DFT results

Q: What does HSE06 give for the (010) surface of NaAlSe2 (C2/c) (4.4 Å film)?
A: The mean distance to the nearest neighbour is 2.551 Å, the distance between the film's outermost nuclei is 2.412 Å and the shortest distance between two atoms is 2.400 Å.

Task: estimate the r2SCAN result for the (010) monoclinic Ti₂WCu₄Al surface (P2₁/m, No. 11) (slab thickness = 6.7 Å).
Answer: mean distance to the nearest neighbour 2.484 Å, distance between the film's outermost nuclei 5.032 Å and shortest distance between two atoms 2.426 Å

Task: estimate the r2SCAN result for the (110) tetragonal MgSc₂Zn surface (P4mm, No. 99) (slab thickness = 6.6 Å).
Answer: mean distance to the nearest neighbour 2.863 Å, distance between the film's outermost nuclei 4.431 Å and shortest distance between two atoms 2.741 Å

Task: estimate the HSE06 result for the (100) surface of BaCuSeF (P4/nmm) (4.2 Å film).
Answer: mean distance to the nearest neighbour 2.490 Å, distance between the film's outermost nuclei 3.007 Å and shortest distance between two atoms 2.448 Å

Q: What does r2SCAN give for the (11-20) rhombohedral Ga₅NP₃As surface (R3m, No. 160) (slab thickness = 7.5 Å)?
A: The mean distance to the nearest neighbour is 2.211 Å, the distance between the film's outermost nuclei is 6.602 Å and the shortest distance between two atoms is 1.868 Å.

Q: What does r2SCAN give for the (010) orthorhombic W₂Si₃Ge surface (Amm2, No. 38) (slab thickness = 9.1 Å)?
A: The mean distance to the nearest neighbour is 2.521 Å, the distance between the film's outermost nuclei is 7.401 Å and the shortest distance between two atoms is 2.466 Å.

Q: What does r2SCAN give for the (10-10) trigonal PdNiSn₂ surface (P-3m1, No. 164) (slab thickness = 6.9 Å)?
A: The mean distance to the nearest neighbour is 2.568 Å, the distance between the film's outermost nuclei is 5.365 Å and the shortest distance between two atoms is 2.543 Å.

Q: What does r2SCAN give for the (100) rutile germanium dioxide surface (slab thickness = 11.1 Å)?
A: The mean distance to the nearest neighbour is 1.855 Å, the distance between the film's outermost nuclei is 10.78 Å and the shortest distance between two atoms is 1.815 Å.

Q: What does r2SCAN give for the (001) surface of Hf4ZrC5 (I4/m) (9.2 Å film)?
A: The mean distance to the nearest neighbour is 2.276 Å, the distance between the film's outermost nuclei is 6.960 Å and the shortest distance between two atoms is 2.228 Å.

Task: estimate the r2SCAN result for the (0001) hexagonal CaAu₃Zn₃ surface (P6₃/m, No. 176) (slab thickness = 10.5 Å).
Answer: mean distance to the nearest neighbour 2.606 Å, distance between the film's outermost nuclei 8.963 Å and shortest distance between two atoms 2.517 Å

Task: estimate the r2SCAN result for the (110) tetragonal MgY₂Au surface (P4/mmm, No. 123) (slab thickness = 12.9 Å).
Answer: mean distance to the nearest neighbour 3.070 Å, distance between the film's outermost nuclei 10.46 Å and shortest distance between two atoms 2.943 Å

Task: estimate the r2SCAN result for the (110) surface of CaSc2Pt3 (P4/mmm) (9.2 Å film).
Answer: mean distance to the nearest neighbour 2.740 Å, distance between the film's outermost nuclei 7.547 Å and shortest distance between two atoms 2.621 Å

Task: estimate the r2SCAN result for the (100) tetragonal BaCaSb surface (P4/nmm, No. 129) (slab thickness = 4.9 Å).
Answer: mean distance to the nearest neighbour 3.261 Å, distance between the film's outermost nuclei 3.723 Å and shortest distance between two atoms 3.132 Å

Task: estimate the PBEsol result for the (100) tetragonal SmRu₂Ge₂ surface (I4/mmm, No. 139) (slab thickness = 4.2 Å) (remark: doubtful).
Answer: mean distance to the nearest neighbour 2.557 Å, distance between the film's outermost nuclei 2.817 Å and shortest distance between two atoms 2.490 Å

Task: estimate the r2SCAN result for the (100) tetragonal RbMnP surface (P4/nmm, No. 129) (slab thickness = 13.4 Å).
Answer: mean distance to the nearest neighbour 2.642 Å, distance between the film's outermost nuclei 12.55 Å and shortest distance between two atoms 2.195 Å

Task: estimate the PBEsol result for the (0001) trigonal Au₆GeBi₂ surface (P-3m1, No. 164) (slab thickness = 5.8 Å).
Answer: mean distance to the nearest neighbour 2.671 Å, distance between the film's outermost nuclei 3.744 Å and shortest distance between two atoms 2.572 Å

Q: What does r2SCAN give for the (10-10) hexagonal ScNi₃Ga₂ surface (P6₃/mmc, No. 194) (slab thickness = 10.5 Å)?
A: The mean distance to the nearest neighbour is 2.435 Å, the distance between the film's outermost nuclei is 9.290 Å and the shortest distance between two atoms is 2.335 Å.

Task: estimate the r2SCAN result for the (110) surface of Ir8Cu (I4/mmm) (22.9 Å film).
Answer: mean distance to the nearest neighbour 2.656 Å, distance between the film's outermost nuclei 20.86 Å and shortest distance between two atoms 2.611 Å

Task: estimate the r2SCAN result for the (11-20) trigonal GeSi₅C₂ surface (P3m1, No. 156) (slab thickness = 6.7 Å).
Answer: mean distance to the nearest neighbour 1.987 Å, distance between the film's outermost nuclei 6.555 Å and shortest distance between two atoms 1.810 Å

Task: estimate the r2SCAN+D3(BJ) result for a sheet of NbW3S7Se (Cm) (2 layers).
Answer: mean distance to the nearest neighbour 2.418 Å, height between the outermost atoms 9.448 Å and mean spacing of the layers 6.142 Å

Task: estimate the r2SCAN+D3(BJ) result for a nanosheet of trigonal Sc₄C₂F₃ (P-3m1, No. 164) (2-layer).
Answer: mean distance to the nearest neighbour 2.229 Å, height between the outermost atoms 22.72 Å and mean spacing of the layers 12.47 Å

Q: What does PBEsol give for a (110)-oriented film of VPt₈ (approx. thickness 12 Å, Pd instead of the outermost Pt)?
A: The mean distance to the nearest neighbour is 2.668 Å, the height between the outermost atoms is 9.577 Å and the distance from a replaced site to the nearest atom of the rest of the film is 2.650 Å.

Q: What does r2SCAN give for the (10-10) hexagonal Hf₅In surface (P-62m, No. 189) (slab thickness = 18.8 Å)?
A: The mean distance to the nearest neighbour is 3.056 Å, the distance between the film's outermost nuclei is 17.12 Å and the shortest distance between two atoms is 2.964 Å.

Task: estimate the PBEsol result for the (010) orthorhombic V₅Mn₆Si surface (Cmmm, No. 65) (slab thickness = 6.0 Å) (remark: doubtful).
Answer: mean distance to the nearest neighbour 2.398 Å, distance between the film's outermost nuclei 4.171 Å and shortest distance between two atoms 2.382 Å

Q: What does r2SCAN give for the (110) surface of La3ScZn4 (P4/mmm) (4.9 Å film)?
A: The mean distance to the nearest neighbour is 2.923 Å, the distance between the film's outermost nuclei is 3.191 Å and the shortest distance between two atoms is 2.681 Å.

Task: estimate the PBEsol result for the (100) surface of CeScSb (I4/mmm) (8.8 Å film).
Answer: mean distance to the nearest neighbour 3.059 Å, distance between the film's outermost nuclei 6.896 Å and shortest distance between two atoms 2.974 Å

Q: What does PBEsol give for the (001) monoclinic RuPS surface (P2₁/c, No. 14) (slab thickness = 10.8 Å)?
A: The mean distance to the nearest neighbour is 2.207 Å, the distance between the film's outermost nuclei is 8.892 Å and the shortest distance between two atoms is 2.179 Å.

Task: estimate the r2SCAN+D3(BJ) result for a nanosheet of trigonal InGaSe₂ (P3m1, No. 156) (1L nanosheet).
Answer: mean distance to the nearest neighbour 2.556 Å, height between the outermost atoms 5.073 Å and lattice constant a 3.877 Å

Task: estimate the r2SCAN result for the (001) orthorhombic Fe₃Ni₂ surface (Pmna, No. 53) (slab thickness = 11.3 Å).
Answer: mean distance to the nearest neighbour 2.356 Å, distance between the film's outermost nuclei 10.03 Å and shortest distance between two atoms 2.269 Å

Q: What does r2SCAN give for the (10-10) rhombohedral CaC₆ surface (slab thickness = 5.0 Å)?
A: The mean distance to the nearest neighbour is 1.539 Å, the distance between the film's outermost nuclei is 5.506 Å and the shortest distance between two atoms is 1.288 Å.

Task: estimate the r2SCAN result for the (11-20) rhombohedral CsReCl₆ surface (R-3, No. 148) (slab thickness = 9.3 Å).
Answer: mean distance to the nearest neighbour 2.475 Å, distance between the film's outermost nuclei 8.555 Å and shortest distance between two atoms 2.290 Å

Q: What does PBEsol give for a (110) film of SrMgLaIn (about 14 Å thick, with Cd for the outermost In)?
A: The mean distance to the nearest neighbour is 3.306 Å, the height between the outermost atoms is 11.44 Å and the distance from a replaced site to the nearest atom of the rest of the film is 3.246 Å.